When Pb incorporated on the In sublattice in In1 Ru2 Ta1 (P4/mmm, tetragonal) (substituted fraction x = 1/8) is calculated with PET-OMAD-S (machine-learned potential), the substitution energy is 1.43 eV.
When Ba3Be3AsP2H3 (R3) is calculated with DFT (PBEsol), the ε(0) is 14.7.
When Ga1 N4 Sc3 (C2/m, monoclinic) is calculated with hybrid DFT (HSE06), the calculated max. energy gap near EF is 1.644 eV and the calculated HOMO-LUMO energy gap ΔEHL is 1.644 eV.
When a (100) thin film of Cr5 Mn1 (~13 Å slab cut parallel to {100} of the cubic parent structure, with Mo occupying the outermost Cr sites) is calculated with DFT (LDA), the average DOS within approximately ±0.2 eV of the Fermi level is 0.944 states/eV per atom.
When a neutral Sn antisite on the Pd site (site 4 of 5) in Bi1 Pd12 Sn3 (P4/mmm, tetragonal) (32-atom host supercell, chemical potentials taken from the elemental phases) is calculated with r²SCAN+D3(BJ)-ATM, the defect formation energy is 1.23 eV.
When the (101) surface of Mg2 Nb1 Pd3 (P4/mmm, tetragonal) (14.1 Å thick) is calculated with OFR2 (remark: doubtful: it includes the strain energy of another functional's geometry), the surface energy is 1.77 J/m^2.
When As5 Cu3 La3 Mg3 P1 (P31m, trigonal) is calculated with PET-MAD-S 1.6 (machine-learned potential), the polycrystalline shear wave velocity is 2.736 km s⁻¹ and the Debye temperature (elastic) is 322.6 K.
We ran optB86b-vdW on WTiSiC3 (P3m1) and found that its average DOS within approximately ±0.4 eV of the Fermi level is 0.385 states/eV per atom.
We ran DFT (PBEsol) on Co1 Cr2 Te4 (C2/m, monoclinic) and found that its net spin moment is 1.01 μ_B/atom.
We ran TM on Bi substituting for In in Ba9In4N (P-1) (1 in 8) and found that its average DOS within approximately ±0.4 eV of the Fermi level is 0.964 states/eV per atom.
We ran r²SCAN+D3(BJ)-ATM on Al2 Ti1 V1 (I4/mmm, tetragonal) and found that its average DOS within approximately ±0.2 eV of the Fermi level is 0.605 states/eV per atom and its average electron speed at the Fermi level is 3.779 10⁵ m/s.
We ran r²SCAN-L on Bi1 La3 Sn4 (I4/mcm, tetragonal) and found that its average DOS within approximately ±0.4 eV of the Fermi level is 0.566 states/eV per atom.
When In incorporated on the Zn sublattice in Cu2 Zn1 Zr2 (P4/mbm, tetragonal) (substituted fraction x = 1/6) is calculated with r²SCAN+SOC, the average DOS within approximately ±0.4 eV of the Fermi level is 0.789 states/eV per atom.
We ran r²SCAN+rVV10 on the (100) surface of Fe1 P1 Pd1 (P4/nmm, tetragonal) (10.8 Å thick) and found that its average DOS within approximately ±0.2 eV of the Fermi level is 0.542 states/eV per atom, its spin polarization P close to the Fermi level is -40.59 % and its largest local magnetic moment (spin contribution) is 2.477 Bohr magnetons.
When In2 Mo1 O8 Sn1 (Cmmm, orthorhombic) is calculated with SCAN+rVV10, the electron band mass is 0.62 m_0.
We ran DFT (PBEsol) on Si substituting for Ga in Ag2GaAlO4 (I-4) (1 in 4) and found that its substitution energy is -2.87 eV.
When the (100) surface of La1 Ni1 P2 Rh1 (P4/nmm, tetragonal) (6.1 Å thick) is calculated with HISS, the calculated band-gap energy is 0.00 eV.
When Bi1 Cu2 F4 S2 Sb1 (Amm2, orthorhombic) is calculated with PET-MAD-S 1.6 (machine-learned potential), the atomic volume is 17.3 Å^3/atom.
We ran DFT (r2SCAN) on a (11-20) thin film of C1 Mn2 Zn1 (~8 Å thick, indexed on the ordered crystal's axes, outermost Mn replaced by Fe) and found that its net spin moment is 1.10 μ_B/atom.
We ran hybrid DFT (HSE06) on the neutral Sn vacancy in Ge1 Si2 Sn1 (Ama2, orthorhombic) (supercell size: 32 atoms) and found that its calculated HOMO-LUMO energy gap ΔEHL is 0.000 eV.
When In substituting for Al (next to 3 As and 1 Sb) in Ga2Al3As2Sb3 (R3m) (1 in 12) is calculated with DFT (LDA), the substitution energy is 0.28 eV.
When Hg incorporated on the Au sublattice in Au1 Ga1 Pt6 (P4/mmm, tetragonal) (substituted fraction x = 1/4) is calculated with r²SCAN+SOC, the average DOS within approximately ±0.4 eV of the Fermi level is 0.808 states/eV per atom.
When a (010) thin film of Ga3 Mg2 Ni1 (~8 Å thick, indexed on the ordered crystal's axes, outermost Mg replaced by Cd) is calculated with hybrid DFT (HSE06), the E_vac − EF is 4.15 eV.
When the (111) surface of Ca6 O1 Sn2 (Fm-3m, cubic) (5.6 Å thick) is calculated with DFT (PBEsol), the surface energy is 0.83 J/m^2.
When MgCdTaPd9 (I4/mmm) is calculated with DFT (PBEsol), the calculated band-gap energy is 0.00 eV.
We ran hybrid DFT (HSE06) on Sr incorporated on the Ca sublattice (next to 6 Au and 2 Pd) in Au5 Ca6 Pd1 (C2/m, monoclinic) (substituted fraction x = 1/18) (remark: doubtful: it includes the strain energy of another functional's geometry) and found that its substitution energy is 0.22 eV.
When Sr substituting for Ba in BaSbAs (P21/m) (1 in 8) is calculated with r²SCAN+SOC, the average DOS within approximately ±0.4 eV of the Fermi level is 0.292 states/eV per atom.
When the neutral Nb vacancy in Mo5 Nb2 W5 (C2/m, monoclinic) (supercell size: 36 atoms) is calculated with hybrid DFT (HSE06), the average DOS within approximately ±0.4 eV of the Fermi level is 0.425 states/eV per atom.
When the (100) surface of Ga1 In1 S2 (C2/c, monoclinic) (11.7 Å thick) is calculated with DFT (r2SCAN), the ionization potential (IP) is 5.13 eV.
When Al4 Ba1 Ir1 (Pmma, orthorhombic) is calculated with DFT (PBEsol), the K0 is 63 GPa.
When La incorporated on the Eu sublattice (site 3 of 3) in monoclinic Eu2O3 (substituted fraction x = 1/12) is calculated with hybrid DFT (HSE06), the net spin magnetization integrated over the cell is 66 Bohr magnetons and the largest local magnetic moment (spin contribution) is 5.961 Bohr magnetons.
When Co1 Fe8 Ni2 Pt5 (P-1, triclinic) (distant pair) is calculated with DFT (r2SCAN), the shortest Co–Co distance is 4.463 angstrom.